Compound  System  Theory  Lowest optical phonon at the zone centre (negative if imaginary) [cm⁻¹]
1T-SnSSe  +2.4% uniaxial strain parallel to [11-20]  PBE+D3(BJ)  139.3